Crystal; Symmetry; Case; Method; Result
Nb2Co; P-3m1; -2% biaxial strain in the (0001) plane; SevenNet-0 (machine-learned potential); "energy relative to the unstrained cell 7.266 meV/atom; mean in-plane stress, positive in tension -3.713 GPa"
KNaSrCaI6; R3; +1% uniaxial strain along [11-20]; DFT (PBEsol); "energy relative to the unstrained cell 0.144 meV/atom; uniaxial stress, positive in tension 0.120 GPa"
niobium trisulfide-I; P-1, no. 2; +1.5% shear strain between [100] and [010]; r²SCAN+D3(BJ); "energy relative to the unstrained cell 0.472 meV/atom; shear stress 0.530 GPa"
tetragonal TiNiZn5; P4/mmm, no. 123; +1.6% biaxial strain in the (001) plane; SevenNet-l3i5 (machine-learned potential); "energy relative to the unstrained cell 1.456 meV/atom; mean in-plane stress, positive in tension 0.941 GPa"